DFT results

Within r2SCAN's bands fitted to HSE06's (with spin-orbit coupling), MoSeS (R3m) (temperature: 300, bands: hse06, carriers: holes, doping: 19) is found to have a band gap of the bands used, in HSE06 with spin-orbit coupling of 1.09 eV.